Computed values

[r2SCAN meta-GGA] Ta₂O₃ (P4/m, #83): shear elastic modulus = 109 GPa, elastic modulus = 284 GPa
[DFT (PBEsol)] Ru₅Fe₃Ba₂K₂As₄P₄ (Cmm2, #35): shear elastic modulus = 37 GPa, elastic modulus = 93 GPa
[r²SCAN+U] RuScNi₂Ba₄O₁₂ (R3m, #160): shear elastic modulus = 59 GPa, elastic modulus = 152 GPa
[DFT (PBEsol)] Fe₂TiSc (Cmcm, #63): shear elastic modulus = 74 GPa, elastic modulus = 193 GPa
[r²SCAN+rVV10] PdMnSb₆ (Pn3̄, #201): shear elastic modulus = 36 GPa, elastic modulus = 83 GPa
[r²SCAN+U] TiFe₃O₆ (P1, #1): shear elastic modulus = 78 GPa, elastic modulus = 207 GPa
[DFT (PBEsol)] L10 CuNi: shear elastic modulus = 75 GPa, elastic modulus = 200 GPa; vs experimental value: Cu0.5Ni0.5 (alloy, Fm-3m): Young's modulus = 200 GPa (film, homogeneous annealed foil, (111) texture, in-plane, microtensile test)
[r²SCAN+U] Mn₃AsO₈H₄ (Pnma, #62): shear elastic modulus = 33 GPa, elastic modulus = 85 GPa
[DFT (PBEsol)] SnRu₆VTi₂Ge₂ (I4/mmm, #139): shear elastic modulus = 120 GPa, elastic modulus = 310 GPa
[r2SCAN meta-GGA] ordered Sr₀.₅Ca₀.₅NdCo₂ (P3m1, #156): shear elastic modulus = 18 GPa, elastic modulus = 48 GPa
[r2SCAN meta-GGA] Al₃CoO₆ (R32, #155): shear elastic modulus = 165 GPa, elastic modulus = 408 GPa
[r2SCAN meta-GGA] Zr₂PaYO₈ (I4̄, #82): shear elastic modulus = 54 GPa, elastic modulus = 146 GPa
[r²SCAN+rVV10] pyrite-type RuSe₂: shear elastic modulus = 106 GPa, elastic modulus = 259 GPa
[r2SCAN meta-GGA] B₅C₃₆N₅ (P1, #1): shear elastic modulus = 106 GPa, elastic modulus = 255 GPa
[r²SCAN+U] VCuLi₂O₄ (Pmn2₁, #31): shear elastic modulus = 32 GPa, elastic modulus = 86 GPa
[r2SCAN meta-GGA] IrFe (I4₁/amd, #141): shear elastic modulus = 110 GPa, elastic modulus = 286 GPa